Calculated properties

film of Pt(111) on ZrH2(101), coincidence cell 2
functional: r2SCAN+rVV10
work of separation: 3.89 J/m^2
shortest interfacial contact distance: 1.98 Å
ΔΦ (film relative to the substrate): 2.05 eV

film of BeSe(110) on K2Se(111)
functional: r2SCAN+rVV10
work of separation: 0.155 J/m^2
shortest interfacial contact distance: 3.27 Å
interface dipole barrier: 0.415 eV

film of HfN(100) on Nb2GaC(0001)
functional: r2SCAN+rVV10
work of separation: 2.92 J/m^2
shortest interfacial contact distance: 2.70 Å
ΔΦ (film relative to the substrate): -2.57 eV

film of Li(110) on Pt3Ge2(001)
functional: r2SCAN+rVV10
work of separation: 2.46 J/m^2
shortest interfacial contact distance: 2.42 Å
ΔΦ (film relative to the substrate): -1.63 eV